r2SCAN meta-GGA gives F on O's site next to La on Al's site in alpha-Al2O3 (R-3c) (charge +1, atom: Al with 5 O at 1.80 to 1.95 Å and 1 F at 2.00 Å, 2.0 Å from the defect) a ground-state Bader charge of Al of 2.51 e and an Al Bader charge variation ΔQ with respect to the perfect lattice of 0.00 e.
r2SCAN on r2SCAN+rVV10 geometries gives an Al atom (bonded to 2 C, and to N of the surface) of intact adsorbed AlMe3 on clean GaN(101̄0) slab (surface coverage 1.01 nm⁻²) (remark: partly dissociated, with a bond stretched by over 18%; at best metastable, as a reacted form is lower) a ground-state Bader charge of Al of 2.30 e, a net Bader charge of the core-ionized aluminum atom, core-hole charge included of 2.35 e and a screening electrons gained by the adsorbate with the core hole (Bader count, which overstates charge transfer) of 0.31.
r2SCAN meta-GGA predicts that a substitutional aluminum impurity at the scandium site paired with a substitutional zirconium impurity at the scandium site (Al(Sc)–Zr(Sc)) in C-type Sc₂O₃ (charge +1, on the Sc site with 6 O at 2.12 Å and the Sc site with 6 O at 2.08 to 2.16 Å, atom: Al with 6 O at 1.94 to 2.01 Å, part of the defect) has a ground-state Bader charge of Al of 2.52 e.
r2SCAN meta-GGA gives a substitutional beryllium impurity at the aluminum site paired with a substitutional zirconium impurity at the aluminum site (Be(Al)–Zr(Al)) in AlN (q = 0) an Al Bader charge (one atom, 3.7 Å from the defect center) of 2.39 e, an average Bader charge of 2 Al atoms 4.0 Å from the defect center of 2.40 e and an average Bader charge of 2 Al atoms 4.3 Å from the defect center of 2.40 e.
r2SCAN on r2SCAN+rVV10 geometries gives an Al atom (bonded to 3 C, and to O of the surface) of intact adsorbed AlMe3 on hydroxylated anatase TiO2(001), with 4.7 terminal OH per nm² (coverage 0.78 per nm²) (remark: the real surface's full reconstruction is left out; at best metastable, as a reacted form is lower) a ground-state Bader charge of Al of 2.33 e, a net Bader charge of the core-ionized aluminum atom, core-hole charge included of 2.44 e and a screening electrons gained by the adsorbate with the core hole (Bader count, which overstates charge transfer) of 0.15.
r2SCAN on r2SCAN+rVV10 geometries predicts that an Al atom (bonded to 3 Cl, and to O of the surface) of intact adsorbed AlCl3 on SiO₂(101̄0) (α-quartz) hydroxylated with 7.6 vicinal silanols per nm² (surface coverage 0.76 nm⁻²) has a ground-state Bader charge of Al of 2.41 e, a net Bader charge of the core-ionized aluminum atom, core-hole charge included of 2.66 e and a screening electrons gained by the adsorbate with the core hole (Bader count, which overstates charge transfer) of 0.14.
r2SCAN meta-GGA predicts that vacancy-mediated aluminum diffusion in cubic RuSi (Pm3̄m) (on the Ru sublattice, in a pair with one Ru vacancy) has a Bader charge on Al at the saddle point of 2.07 e, a local magnetic moment on Al in the transition state of 0 Bohr magnetons, a saddle-point relaxation volume of 7.1 Å3, a nearest aluminum-silicon distance at the transition state of 2.59 Å and a nearest aluminum-ruthenium distance at the transition state of 2.78 Å.
r2SCAN on r2SCAN+rVV10 geometries gives a surface Al atom (bonded to 6 Ru and 2 Al, and to Ru of the adsorbate; 0.1 Å below the adsorbate-free surface's top heavy atom; one of 2 alike) beside intact adsorbed RuCp2 on clean RuAl(110) slab (surface coverage 1.00 nm⁻²) (remark: partly dissociated, with a bond stretched by over 18%; at best metastable, as a reacted form is lower) a ground-state Bader charge of Al of 1.89 e, a net Bader charge of the core-ionized aluminum atom, core-hole charge included of 0.45 e and a spread of the Al 2p3/2 initial-state shifts across like atoms (highest minus lowest) of 0.19 eV.